Simulation summary

compound & symmetry & system & method & result \\
\hline
A15 Mo3Ge & - & - & sX-LDA & mean density of states in a window of roughly ±0.4 eV centred on E_F 0.429 states/eV per atom \\
NbPtS3Se & Pm & - & TPSS & mean density of states in a window of roughly ±0.4 eV centred on E_F 0.416 states/eV per atom \\
trigonal V5ZrN6 & P-3m1, trigonal & - & r²SCAN & mean density of states in a window of roughly ±0.4 eV centred on E_F 0.767 states/eV per atom \\
tetragonal ordered Hf0.25Ti0.75Sn2 & P422, tetragonal & - & optPBE-vdW & mean density of states in a window of roughly ±0.4 eV centred on E_F 0.748 states/eV per atom \\
orthorhombic Pd3V & Fmmm, orthorhombic & - & PBEsol+SOC & mean density of states in a window of roughly ±0.4 eV centred on E_F 0.935 states/eV per atom; maximum atom-resolved spin moment 0.493 μ_B; highest atom-resolved orbital moment m_L in absolute value 0.009 μ_B \\
rhombohedral AlPd & R-3m, rhombohedral & - & LAK & mean density of states in a window of roughly ±0.4 eV centred on E_F 0.316 states/eV per atom \\
hexagonal InAl2P3 & P6322, hexagonal & -2.4% (10-10) biaxial strain & DFT-LDA & mean density of states in a window of roughly ±0.4 eV centred on E_F 0.283 states/eV per atom \\
tetragonal Au2CuSbSe4 & I-4, tetragonal & - & GGA-PBEsol & mean density of states in a window of roughly ±0.4 eV centred on E_F 0.438 states/eV per atom; Hill shear modulus 13.63 GPa; Hill-averaged Young's modulus 38.33 GPa; highest Gamma-point phonon wavenumber of the calculated cell 199.5 1/cm; Hill-averaged Poisson ratio 0.406; aggregate compressional wave velocity V_P 3.386 km s⁻¹ \\
orthorhombic Ru3CuNi2Pt2 & Fmmm, orthorhombic & - & HSE & mean density of states in a window of roughly ±0.4 eV centred on E_F 0.820 states/eV per atom; highest Gamma-point phonon wavenumber of the calculated cell 272.4 1/cm; energy relative to the composition-weighted average of PtNiCu2 and PtNiRu2 in their P4/mmm forms 50.80 meV/atom \\
Sc2ZrTiAg8 & I4/mmm & - & HSE & mean density of states in a window of roughly ±0.4 eV centred on E_F 0.282 states/eV per atom; spin polarization P close to the Fermi level 3.67 %; maximum atom-resolved spin moment 1.230 μ_B; energy relative to the composition-weighted average of ScTiAg4 and ScZrAg4 in their P4/mmm forms -20.76 meV/atom \\
monoclinic CsSbN & C2/m, monoclinic & - & TM & mean density of states in a window of roughly ±0.4 eV centred on E_F 0.601 states/eV per atom \\
Sn3Ge2Pb7 & Cm & - & GGA-PBEsol & mean density of states in a window of roughly ±0.4 eV centred on E_F 0.246 states/eV per atom; Hill shear modulus 13.31 GPa; Hill-averaged Young's modulus 35.50 GPa; Hill-averaged Poisson ratio 0.334; aggregate compressional wave velocity V_P 2.681 km s⁻¹; shear sound speed (polycrystalline) 1.339 km s⁻¹ \\